First-principles data

- OH-terminated amorphous HfO2 (6.7 OH nm⁻²), reaction O-H* + Hf(NMe2)4 → O-Hf(NMe2)3* + HNMe2 (Hf(NMe2)4 = tetrakis(dimethylamido)hafnium) at a full inhibitor layer of 1,2,4-triazole (bound by triazole + OH* → C2H2N3* + H2O; 4.2 per nm²), less one molecule per cell,, lateral cell area: 1.19 nm²: ωB97M-V//r²SCAN+rVV10 (remark: not checked against measurements; one patch of a glass that a learned potential made; the top may be a constrained point on the way into the layer) apparent activation energy relative to the separated reactants -0.53 eV, transition-state energy relative to the adsorbed state 0.81 eV, shift of the transition-state energy by the inhibitor, inhibited less uninhibited surface, each at its best site 1.59 eV
- bare TiN(100), reaction Mo(cht)(CO)3 → Mo(cht)(CO)2* + CO* (and then CO leaves to the gas; Mo(cht)(CO)3 = tricarbonyl(cycloheptatriene)molybdenum) at a full inhibitor layer of ethanol (bound by EtOH → C2H5O* + ½ H2; 6.7 per nm²), less one molecule per cell,, 1.78 nm² cell: optB88-vdW//r²SCAN+rVV10 (remark: not checked against measurements; from a constrained structure, not a true saddle) apparent activation energy relative to the separated reactants 1.02 eV, transition-state energy relative to the adsorbed state 1.85 eV, shift of the transition-state energy by the inhibitor, inhibited less uninhibited surface, each at its best site 1.87 eV
- OH-terminated amorphous SiO2 (4.1 OH nm⁻²), bis(hexafluoroacetylacetonato)copper adsorbed, lateral cell area: 2.90 nm²: r²SCAN+rVV10 (remark: one patch of a glass that a learned potential made; the slab has a lower form) shortest adsorbate–surface Cu–O distance (Cu of the adsorbate, O of the surface) 2.37 Å, total Bader charge of the adsorbed molecule -0.06 e
- clean Ru(0001), reaction CoCp(CO)2 → C7H4CoO2* + H* (by C-H scission; CoCp(CO)2 = dicarbonyl(cyclopentadienyl)cobalt) at a full inhibitor layer of acetic acid (bound by AcOH → C2H3O2* + ½ H2; 7.6 per nm²), 1.57 nm² slab cell, gas phase at 10 Pa: transition-state theory on rev-vdW-DF2//r²SCAN+rVV10 (remark: not checked against measurements; a structure isn't fully relaxed; a surface atom is drawn up, over an unknown barrier; from a constrained structure, not a true saddle; the final products' energy is unknown; the inhibitors move aside, over an unknown barrier; with estimated vibrations) log10 of the net rate per site in s⁻¹ at 150 °C, for this reaction in the absence of competing ones -73.7, log10 of the net rate per site in s⁻¹ at 250 °C, for this reaction in the absence of competing ones -59.9, log10 of the net rate per site in s⁻¹ at 350 °C, for this reaction in the absence of competing ones -50.5
- clean Cu(111), reaction [C6H6N]* + HfCp2Me2 → Me* + [C6H6N]Hf(C5H5)2Me (HfCp2Me2 = bis(cyclopentadienyl)dimethylhafnium) at a full inhibitor layer of aniline (bound by aniline → C6H6N* + ½ H2; 5.4 per nm²), less one molecule per cell,, lateral cell area: 1.48 nm²: optB88-vdW//r²SCAN+rVV10 (remark: not checked against measurements; a surface atom is drawn up, over an unknown barrier) ΔEr for forming the adsorbed products from the non-interacting reactants -0.03 eV, overall reaction energy, separated reactants to separated products 1.36 eV
- clean W(110), reaction Hf(NMe2)4 → Hf(NMe2)3* + NMe2* (Hf(NMe2)4 = tetrakis(dimethylamido)hafnium) at a full inhibitor layer of aniline (bound by aniline → C6H6N* + ½ H2; 2.7 per nm²), less one molecule per cell,, 1.48 nm² slab cell, gas phase at 10 Pa: transition-state theory on rev-vdW-DF2//r²SCAN+rVV10 (remark: not checked against measurements; from a constrained structure, not a true saddle; the product can fall back, so it assumes a further step that takes 1 s; with estimated vibrations) log10 of the net rate per site in s⁻¹ at 150 °C, for this reaction in the absence of competing ones -20.0, log10 of the net rate per site in s⁻¹ at 250 °C, for this reaction in the absence of competing ones -20.0, log10 of the net rate per site in s⁻¹ at 350 °C, for this reaction in the absence of competing ones -19.9
- a-Si3N4 with 4.3 NH2/nm² and 4.3 NH/nm², reaction [C8H17O3P]H* + Ru(EtCp)2 → [C8H17O3P]Ru(EtCp)* + EtCpH (Ru(EtCp)2 = bis(ethylcyclopentadienyl)ruthenium) at a full inhibitor layer of octylphosphonic acid (bound by OctPO3H2 + NH2* → PC8H18O3* + NH3; 4.3 per nm²), lateral cell area: 1.16 nm²: optB88-vdW//r²SCAN+rVV10 (remark: not checked against measurements; from a constrained structure, not a true saddle; its edge-sharing tetrahedra may be unusually reactive; one patch of a glass that a learned potential made; the slab has a lower form) apparent activation energy relative to the separated reactants 7.05 eV, transition-state energy relative to the adsorbed state 7.87 eV